When C2N2Te2 (P2_12_12_1) is calculated with HSE06+D3(BJ), the computed smallest direct gap is 2.911 eV.
We ran r2SCAN meta-GGA on LiHg2InSe2S2 (P-4) ((001)-plane biaxial strain: +1%) and found that its computed smallest direct gap is 1.014 eV.
We ran HSE06+D3(BJ) on C16H10ZnN4O2 (P-1) (at 3 GPa) and found that its computed smallest direct gap is 3.241 eV and its hole mass (harmonic mean over directions) is 1.675 m_e.
When Zn3In2Se6 (R3) is calculated with HSE12, the computed smallest direct gap is 2.218 eV.
When HfGeTe4 (Cmc2_1) (at 1.5 gigapascals) is calculated with HSE06 hybrid DFT, the computed smallest direct gap is 0.727 eV.
We ran r2SCAN meta-GGA on KCuS (Cmcm) and found that its computed smallest direct gap is 0.859 eV.
We ran evGW0@r2SCAN on KGaTe2 (I-42d) and found that its computed smallest direct gap is 2.732 eV.
We ran HSE06 hybrid DFT on ordered Zr0.5Ti0.5PdSi (R3m) and found that its computed smallest direct gap is 1.692 eV and its median energy of the optical transitions is 3.535 eV.
We ran rev-vdW-DF2 on AgTaI6 (C2/m) (using the NaTaI6 cell parameters) (remark: doubtful: the gap is so narrow that the bands may be crossed or inverted) and found that its computed smallest direct gap is 0.145 eV.
We ran MS2 on ZnAl4As4S (R3m) and found that its computed smallest direct gap is 1.878 eV.
We ran B3LYP on Cs2NaBi (P63/mmc) and found that its computed smallest direct gap is 0.974 eV.
We ran r2SCANh on AgZnGaS3 (Cm) ((001)-plane biaxial strain: +1%) and found that its computed smallest direct gap is 1.861 eV.